DFT results

diffusion of the Si self-interstitial along the coincidence interface of tetragonal MoSi2(110) with two sheets of graphene, supercell with 4:13 surface unit cells, rotation angle 13.9°, in-plane strains in graphene of 2.1% and 1.8% | RPBE+D4 (remark: the same calculation in r2SCAN missed its lab check; an idealized interface; its electronic state is unsure; its dispersion energy is unsure) | migration barrier in the easiest direction minus the bulk's, plus the segregation energy -3.41 eV